DFT results

When single Y atom on freestanding 1H-phase MoTe2 monolayer with two Te vacancies on opposite faces at nearest sites is calculated with RPBE on r2SCAN+rVV10 geometries (remark: the same calculation in r2SCAN+rVV10 missed its lab check), the binding energy (at its deepest site, against the free atom, positive if bound) is 3.96 eV, the energy relative to the free atom (at the transition state for passing through) is -3.15 eV, the energy relative to an adatom on the pristine sheet (at its deepest site) is -2.65 eV and the energy relative to an adatom on the pristine sheet (at the transition state for passing through) is -1.84 eV.

We ran PBEsol on rescaled r2SCAN geometries on the substitutional Ag-F pair (both on Cu sites) in Cu (space group Fm-3m, #225) (cell with 108 lattice sites, actual separation 4.14 Å, nominal site separation 4.37 Å, 2 mutual host neighbours) (remark: the same calculation in r2SCAN missed its lab check on indium's pairs in Cu and Ag) and found that its binding energy (positive if they attract) is -0.001 eV.

When a defect-free freestanding 1H-MoS2 monolayer with one O atom on it is calculated with HSE06-D3(BJ) on r2SCAN+rVV10 geometries (remark: barely checked against measurements), the binding energy (at its deepest site, against the free atom, positive if bound) is 3.20 eV and the energy relative to ½ O2 (at its deepest site) is -0.53 eV.

When one Y atom on free-standing monolayer 1H-TaS2 with one Ta vacancy is calculated with r2SCAN+rVV10 on rev-vdW-DF2 geometries (remark: this method missed its lab check; noisy, as this method makes the sheet falsely magnetic), the binding energy (at its deepest site, against the free atom, positive if bound) is 10.38 eV, the energy relative to the free atom (at the transition state for passing through) is -8.37 eV, the energy relative to an adatom on the pristine sheet (at its deepest site) is -3.85 eV and the energy relative to an adatom on the pristine sheet (at the transition state for passing through) is -1.85 eV.

We ran rev-vdW-DF2 on r2SCAN+rVV10 geometries on one titanium atom on free-standing monolayer 1H-MoS2 with oxygen in place of one sulfur of the upper face (remark: the same calculation in r2SCAN+rVV10 missed its lab check; a lower state that displaces an atom of the sheet isn't counted) and found that its binding energy (at its deepest site, against the free atom, positive if bound) is 3.78 eV and its energy relative to an adatom on the pristine sheet (at its deepest site) is -1.06 eV.

We ran rev-vdW-DF2 on r2SCAN+rVV10 geometries on isolated Cr atom on defective free-standing ML 1H-MoTe2 (one V_Te, upper Te sublayer) (remark: the same calculation in r2SCAN+rVV10 missed its lab check) and found that its binding energy (at its deepest site, against the free atom, positive if bound) is 3.09 eV, its energy relative to the free atom (at the transition state for passing through) is -0.45 eV, its energy relative to an adatom on the pristine sheet (at its deepest site) is -1.99 eV and its energy relative to an adatom on the pristine sheet (at the transition state for passing through) is 0.65 eV.

We ran RPBE on rescaled r2SCAN geometries on the substitutional-interstitial Ti-C pair (Ti on the Ru site) in Ru (space group P63/mmc, #194) (96-atom host supercell) (remark: not checked against measurements) and found that its binding energy (of the most stable configuration found, positive if they attract) is 0.437 eV.

When one Rh atom on suspended single-layer 1H-MoSe2 containing one Mo vacancy is calculated with HSE06+rVV10 on r2SCAN+rVV10 geometries (remark: the same calculation in r2SCAN+rVV10 missed its lab check), the binding energy (at its deepest site, against the free atom, positive if bound) is 8.93 eV, the energy relative to the free atom (at the transition state for passing through) is -4.31 eV, the energy relative to an adatom on the pristine sheet (at its deepest site) is -6.51 eV and the energy relative to an adatom on the pristine sheet (at the transition state for passing through) is -1.89 eV.

We ran RPBE on rev-vdW-DF2 geometries on single Mo atom on freestanding pristine monolayer TaS2 in the 1H phase (remark: the same calculation in r2SCAN+rVV10 missed its lab check) and found that its binding energy (at its deepest site, against the free atom, positive if bound) is 4.01 eV and its energy relative to the free atom (at the transition state for passing through) is -1.71 eV.

We ran rev-vdW-DF2 on r2SCAN+rVV10 geometries on single Ta atom on freestanding pristine monolayer WSe2 in the 1H phase (remark: the same calculation in r2SCAN+rVV10 missed its lab check; a lower state that displaces an atom of the sheet isn't counted) and found that its binding energy (at its deepest site, against the free atom, positive if bound) is 2.76 eV.

We ran RPBE on r2SCAN+rVV10 geometries on one In atom on suspended single-layer 1H-WSe2 containing one W vacancy (remark: the same calculation in r2SCAN+rVV10 missed its lab check) and found that its binding energy (at its deepest site, against the free atom, positive if bound) is 2.74 eV, its energy relative to the free atom (at the transition state for passing through) is -1.43 eV, its energy relative to an adatom on the pristine sheet (at its deepest site) is -2.64 eV and its energy relative to an adatom on the pristine sheet (at the transition state for passing through) is -1.33 eV.

We ran r2SCAN+rVV10 on one Pt atom on a suspended graphene membrane with a four-atom pore made by removing one C and the three atoms bonded to it (remark: this method missed its lab check) and found that its binding energy (at its deepest site, against the free atom, positive if bound) is 5.66 eV, its energy relative to bulk Pt (at its deepest site) is 0.45 eV and its energy relative to an adatom on the pristine sheet (at its deepest site) is -3.91 eV.

We ran r2SCAN+rVV10 on Mo adatom on a free-standing 1T-HfSe2 monolayer with a nearest-neighbour Se divacancy across the layer, one vacancy in the top and one in the bottom face (remark: this method missed its lab check; includes a lasting relaxation of the sheet; the empty opening is metastable) and found that its binding energy (at its deepest site, against the free atom, positive if bound) is 3.63 eV, its energy relative to bulk Mo (at its deepest site) is 2.36 eV and its energy relative to an adatom on the pristine sheet (at its deepest site) is -0.90 eV.

When single Fe adatom on a free-standing pristine 1T-SnS2 monolayer is calculated with rev-vdW-DF2 on r2SCAN+rVV10 geometries (remark: the same calculation in r2SCAN+rVV10 missed its lab check), the binding energy (at its deepest site, against the free atom, positive if bound) is 3.88 eV and the energy relative to the free atom (at the transition state for passing through) is -2.07 eV.

When one Ag atom on free-standing monolayer 1H-MoS2 with a 21.8° tilt boundary of pentagons and heptagons, with Mo-Mo bonds is calculated with r2SCAN+rVV10 (remark: this method missed its lab check), the binding energy (at its deepest site, against the free atom, positive if bound) is 2.49 eV, the energy relative to the free atom (at the transition state for passing through) is 0.26 eV, the energy relative to bulk Ag (at its deepest site) is 0.67 eV, the energy relative to bulk Ag (at the transition state for passing through) is 3.43 eV, the energy relative to an adatom on the pristine sheet (at its deepest site) is -1.63 eV and the energy relative to an adatom on the pristine sheet (at the transition state for passing through) is 1.13 eV.

When single Zr adatom on a free-standing pristine 1T-SnS2 monolayer is calculated with r2SCAN+rVV10 (remark: this method missed its lab check; may not be converged), the binding energy (at its deepest site, against the free atom, positive if bound) is 8.36 eV, the energy relative to the free atom (at the transition state for passing through) is -4.59 eV, the energy relative to bulk Zr (at its deepest site) is -2.40 eV and the energy relative to bulk Zr (at the transition state for passing through) is 1.37 eV.